Simulation summary

When Au3FrRb2Sb2 (R-3m) is calculated with r2SCAN+rVV10, the average vibrational frequency of the francium atoms is 38 cm-1, the average vibrational frequency of the rubidium atoms is 74 cm-1, the average vibrational frequency of the gold atoms is 59 cm-1 and the average vibrational frequency of the antimony atoms is 118 cm-1.
When ordered NiGe0.5Si0.5 (P21/m) (temp. 300 K) is calculated with DFT-r2SCAN, the median free path of the heat carriers is 28 nm, the thermal-conductivity-weighted median phonon group velocity is 3.2 km/s and the median heat-carrier lifetime is 7.3 ps.